Formula	Space group	Theory	Remark	ΔH_mix relative to Ti6SnPb (F4132) and Ta6SnPb (F4132) [meV per atom]
Pb2Sn2Ta11Ti	C2	DFT-HSE06	doubtful: it includes the strain energy of another functional's geometry	3.911